Simulation summary

According to PBEsol (partly with r2SCAN force constants) + T-matrix and Boltzmann transport, interstitial Mg (Mg_i) in zincblende BN (q = +2, no scattering by free electrons or holes) (remark: the same calculation in r2SCAN missed its lab check on dopants that give free carriers; the defect's scattering is probably a little low; from a small supercell, whose images affect the defect strongly) has a lattice thermal conductivity at room temperature for a defect concentration of 1 × 10¹⁷ cm⁻³ of 865 W/mK, a phononic thermal conductivity at room temperature with 1 × 10¹⁸ defects per cubic centimeter of 830 W/mK, a kL (300 K, defect conc. 1e19 cm⁻³) of 642 W/mK, a lattice thermal conductivity (LTC) with 1 × 10^20 defects/cm^3 at room temperature of 304 W/mK and a lattice thermal conductivity κL (300 K, 1e21 defects/cm³) of 111 W/mK.

According to HSE06 (partly with r2SCAN force constants) + T-matrix and Boltzmann transport, Mo on C's site in 4H-SiC (P63mc) (4H polytype, hexagonal (h) C site, neutral, Mo relaxed off the site, like an interstitial beside a vacancy, 1e20 defects/cm³) (remark: the same calculation in r2SCAN missed its lab check; from a small supercell, whose images affect the defect strongly) has a lattice thermal conductivity perpendicular to the c axis at room temperature of 150 W/mK and a lattice contribution to the thermal conductivity in the c direction at room temperature of 136 W/mK.